Computed values

Formula	System	Method	Remark	Result
a-In-Zn-O (cation ratio In:Zn = 1:2)	Zn atom (bonded to 3 O; to 4 O without the defect; 3.38 Å from the defect) at an O vacancy holding one H (charge -1; as H on metal; the missing O was bonded to 4 Zn; nearest metals Zn at 1.7 Å, Zn at 1.8 Å, Zn at 2.3 Å, Zn at 3.2 Å and Zn at 3.4 Å)	HSE06 on r2SCAN geometries	such values missed their lab check; a learned potential made the glass; it may ionize in a larger cell; metals trap two of the electrons, and in HSE06 such forms are almost never as stable as charge +1; includes a lasting rearrangement of the glass	C_Q (e²qQ/h) of ⁶⁷Zn 46.0 MHz
amorphous In-Ga-Zn-O (In:Ga:Zn = 1:1:4)	Zn atom (bonded to 4 O; 2.54 Å from the defect) at interstitial H (charge -1; as a hydroxyl; nearest metals Zn at 2.3 Å, Zn at 2.5 Å, Zn at 2.5 Å, Zn at 2.6 Å and Zn at 2.9 Å)	r2SCAN	such values missed their lab check; a learned potential made the glass; metals trap two of the electrons, and in HSE06 such forms are almost never as stable as charge +1; includes a lasting rearrangement of the glass	C_Q (e²qQ/h) of ⁶⁷Zn -9.9 MHz; asymmetry parameter η of the electric field gradient tensor 0.77
amorphous In-Ga-Zn-O (In:Ga:Zn = 5:1:3)	Zn atom (neighbours O at 2.03, 2.06, 2.08 and 2.13 Å; H at 1.68 Å; nearest metal In at 2.88 Å; 1.68 Å from the defect) at interstitial H (charge -1; as H on metal; nearest metals Zn at 1.7 Å, In at 1.9 Å, In at 2.7 Å, In at 3.3 Å and Ga at 3.3 Å)	r2SCAN	such values missed their lab check; a learned potential made the glass; usually not the lowest form at this charge	C_Q (e²qQ/h) of ⁶⁷Zn 16.0 MHz; asymmetry parameter η of the electric field gradient tensor 0.55
amorphous In-Zn oxide (In:Zn = 2:1)	Zn atom (bonded to 3 O; to 4 O without the defect; 2.74 Å from the defect) at interstitial H (charge -1; as a hydroxyl; nearest metals Zn at 2.4 Å, Zn at 2.7 Å, Zn at 2.7 Å, In at 2.8 Å and In at 2.9 Å)	r2SCAN	such values missed their lab check; a learned potential made the glass; it may ionize in a larger cell; metals trap two of the electrons, and in HSE06 such forms are almost never as stable as charge +1; includes a lasting rearrangement of the glass	C_Q (e²qQ/h) of ⁶⁷Zn 11.7 MHz; asymmetry parameter η of the electric field gradient tensor 0.81
amorphous In-Zn oxide (In:Zn = 1:3)	Zn atom (bonded to 4 O at 1.90 to 2.03 Å) (the lower in coupling of 2 such), defect-free, quenched sample 7	LAK on r2SCAN geometries	such values missed their lab check; a learned potential made the glass; the sign means little, as η is near 1	C_Q (e²qQ/h) of ⁶⁷Zn -15.2 MHz
a-In-Zn-O (cation ratio In:Zn = 5:1)	Zn atom (bonded to 4 O; 3.48 Å from the defect) at an O vacancy holding one H (charge +1; as H on metal; the missing O was bonded to 3 In and 1 Zn; nearest metals In at 1.8 Å, In at 2.0 Å, Zn at 2.2 Å, In at 2.4 Å and In at 3.4 Å)	LAK on r2SCAN geometries	such values missed their lab check; a learned potential made the glass; includes a lasting rearrangement of the glass	C_Q (e²qQ/h) of ⁶⁷Zn -23.9 MHz
amorphous Ga-Zn oxide (Ga:Zn = 1:5)	Zn atom (bonded to 5 O; 3.24 Å from the defect) at interstitial H (charge -1; as a hydroxyl; nearest metals Zn at 2.4 Å, Zn at 2.6 Å, Zn at 2.7 Å, Zn at 2.7 Å and Zn at 2.7 Å)	r2SCAN	such values missed their lab check; a learned potential made the glass; metals trap two of the electrons, and in HSE06 such forms are almost never as stable as charge +1; includes a lasting rearrangement of the glass	C_Q (e²qQ/h) of ⁶⁷Zn -21.4 MHz; asymmetry parameter η of the electric field gradient tensor 0.81
amorphous In-Ga-Zn-O (In:Ga:Zn = 1:1:2)	Zn atom (bonded to 5 O; 3.05 Å from the defect) at interstitial H (charge -1; as a hydroxyl; nearest metals Zn at 2.4 Å, In at 2.6 Å, In at 2.7 Å, Ga at 2.9 Å and Zn at 2.9 Å)	r2SCAN	such values missed their lab check; a learned potential made the glass; it may ionize in a larger cell; metals trap two of the electrons, and in HSE06 such forms are almost never as stable as charge +1; includes a lasting rearrangement of the glass	C_Q (e²qQ/h) of ⁶⁷Zn 14.9 MHz; asymmetry parameter η of the electric field gradient tensor 0.50
amorphous In-Ga-Zn-O (In:Ga:Zn = 2:1:3)	Zn atom (bonded to 4 O; 3.83 Å from the defect) at an O vacancy (charge +2; the missing O was bonded to 1 In, 1 Ga and 2 Zn; nearest metals Zn at 2.1 Å, Zn at 2.3 Å, In at 2.4 Å, Ga at 2.4 Å and Zn at 3.3 Å)	r2SCAN	such values missed their lab check; a learned potential made the glass	C_Q (e²qQ/h) of ⁶⁷Zn 21.9 MHz; asymmetry parameter η of the electric field gradient tensor 0.64
amorphous In-Ga-Zn-O (In:Ga:Zn = 5:1:6)	Zn atom (bonded to 4 O; to 3 O without the defect; 2.46 Å from the defect) at interstitial H (charge -1; as a hydroxyl; nearest metals Zn at 2.3 Å, Zn at 2.4 Å, Zn at 2.5 Å, In at 2.9 Å and Zn at 2.9 Å)	HSE06 on r2SCAN geometries	such values missed their lab check; a learned potential made the glass; it may ionize in a larger cell; metals trap two of the electrons, and in HSE06 such forms are almost never as stable as charge +1; includes a lasting rearrangement of the glass	C_Q (e²qQ/h) of ⁶⁷Zn 33.0 MHz
amorphous In-Zn oxide (In:Zn = 1:1)	Zn atom (bonded to 4 O; 2.32 Å from the defect) at an O vacancy holding one H (charge +1; as H on metal; the missing O was bonded to 2 In and 2 Zn; nearest metals Zn at 1.9 Å, In at 2.1 Å, In at 2.2 Å, Zn at 2.3 Å and Zn at 3.0 Å)	HSE06 on r2SCAN geometries	such values missed their lab check; a learned potential made the glass	C_Q (e²qQ/h) of ⁶⁷Zn -18.6 MHz
amorphous In-Ga-Zn-O (In:Ga:Zn = 4:2:3)	Zn atom (bonded to 4 O; 2.69 Å from the defect) at an O vacancy holding one H (charge -1; as H on metal; the missing O was bonded to 2 In and 2 Zn; nearest metals In at 1.7 Å, In at 2.1 Å, Zn at 2.3 Å, Zn at 2.3 Å and In at 3.2 Å)	LAK on r2SCAN geometries	such values missed their lab check; a learned potential made the glass; metals trap two of the electrons, and in HSE06 such forms are almost never as stable as charge +1	C_Q (e²qQ/h) of ⁶⁷Zn 26.6 MHz